DFT results

- SrCaLa8Si6O26 (P3, no. 143): HSE calculated min. direct gap 6.47 eV, calculated band gap with SOC 6.46 eV
- NaTi2SbO6 (P4mm, no. 99), Va_{O}^{0}, O-rich: r²SCAN defect formation enthalpy ΔH_f 5.00 eV
- Pd5BiAs (R-3, no. 148), no spin: r²SCAN volume 17.4 Å³ per atom
- Rb2TiTeO6 (R3, no. 146): HSE formation energy from the elements -1.93 eV atom⁻¹
- LaNdAl6 (P-6m2, no. 187): r²SCAN volume 21.8 Å³ per atom
- CaPd2Ag (I4/mmm, no. 139): GGA-PBEsol formation energy from the elements -0.44 eV atom⁻¹
- CePt2Si2 (P4/nmm, no. 129), (103) surface plane: r²SCAN work function Φ 3.98 eV
- MnSc3O6 (R-3): r²SCAN (remark: the magnetic order is undecided) maximum atomic magnetic moment μ_max 4.14 Bohr magnetons, spontaneous magnetization 0.40 T, magnetic energy difference ΔE = E_other − E_FM (lowest-energy other order) 2 meV per magnetic atom
- La3Mn4Sn4 (Immm, no. 71), (011) surface plane: RPBE H adsorption energy (RPBE) -0.26 eV, adsorption energy of OH calculated with the RPBE functional -1.31 eV, DFT-RPBE adsorption energy of atomic hydrogen minus that of OH 1.04 eV
- Li2FeTiO4 (Cm, no. 8): r²SCAN+U ρ_calc 4.09 g cm⁻³, energy relative to competing phases 39 meV/atom
- Sb3TeI4Cl3 (P3m1, no. 156), (0001) surface plane: band alignment in G0W0 (on r²SCAN's bands) (remark: from the mean of two unlike faces) G0W0 ionization potential 6.90 eV, electron affinity χ of the lowest-energy surface from G_0W_0 4.39 eV
- Sn2NbSb(PO4)6 (R3, no. 146), (10-14) surface plane: r²SCAN (remark: may be polar) surface energy γ 1.40 J/m²
- Sc8RuSi7O28 (Cm, no. 8): r²SCAN0 net magnetic moment μ 0.00 μ_B/atom
- GeSi26C27 (F-43m, no. 216): r²SCANh formation energy from the elements -0.29 eV atom⁻¹
- Ca2TmCu6Ge6 (Fmmm, no. 69): r²SCAN (remark: 4f moments left out) net magnetic moment μ 0.00 μ_B/atom
- strontium zinc tantalate (Sr3ZnTa2O9) (P-3m1, no. 164), (0001) surface plane: r²SCAN surface energy γ 1.18 J/m²